Simulation summary

Formula, Symmetry, Functional, Remark, Volume [Å³/atom]
MgCaB8, Pmn2_1, GGA-PBEsol, -, 9.3
Ru5MoTaW, Cm, r²SCAN, -, 14.6
Rh4Co6NiRu, P-1, GGA-PBEsol, -, 11.8
Bi2SbGaTe6, Pm, rVV10, -, 33.9
PdMoHf4, P4/mmm, GGA-PBEsol, -, 18.7
Hf6CN, P312, rMS-RPBEl, -, 17.7
Fe5Hf, F-43m, PET-OMat-S (machine-learned potential), -, 12.9
ZnCaSrAs2, Cmc2_1, r²SCAN, -, 25.1
Ta5Nb3N8, Amm2, HSE, -, 10.5
Mo2Rh12SnGe, I4/mmm, r²SCAN, -, 14.3
Rh5NiAl4, P4/mmm, GGA-PBEsol, -, 13.0
Ir8Ta, I4/mmm, r²SCAN, -, 14.6
Ga2W5Nb, P-4m2, r²SCAN, -, 15.6
Al3Ru, P4_2/mnm, GGA-PBEsol, -, 17.2
Cu6Ni4RuCo, Cm, PET-OMat-S (machine-learned potential), -, 11.5
Au4NiY5, P4/mmm, r2SCAN+rVV10, -, 22.0
Li3AcAsP, C2/m, GGA-PBEsol, -, 19.2
Ga2Te5, Cmc2_1, r2SCAN+rVV10, -, 32.4
Cu4Mg2SiGeSe7S, Pm, r²SCAN, -, 21.8
PdTl2F6, Fm-3m, r²SCAN, -, 17.3
Sn2TaSSe5, Cm, r2SCAN+D3(BJ), -, 25.2
AlAgZn2Ba4, Pmm2, PET-OMat-S (machine-learned potential), -, 36.7
Ga2Ni5Mn, Fmmm, GGA-PBEsol, -, 11.3
AlW5, C2/m, HISS, -, 15.5
CoPSe, Pbca, HSEsol, -, 14.1
K2CuIrH6, P-3m1, HSE, -, 14.2
Ir4Ti4LuGd, Cmmm, HSE, -, 19.0
Ni4WMo3V8, I4/mmm, HSE, -, 13.0
CuKH2, I-42d, MACE-MPA-0 (machine-learned potential), -, 14.2
Rb5Cl4I, C2/m, GGA-PBEsol, -, 37.5
Rh4Co4Cr, Cm, GGA-PBEsol, doubtful, 11.9
MgAg2SiS4, I-42m, PET-MAD-S 1.6+D3(BJ) (machine-learned potential), -, 21.3